Simulation summary

formula  space group  method  result
trigonal ZrMo3O8 (10-12)  P-3m1  r²SCAN  surface energy 1.57 J/m²
hexagonal Sr2MnTiO6  P63/mmc  r²SCAN  density 5.29 g/cm³; cohesive energy 5.91 eV/atom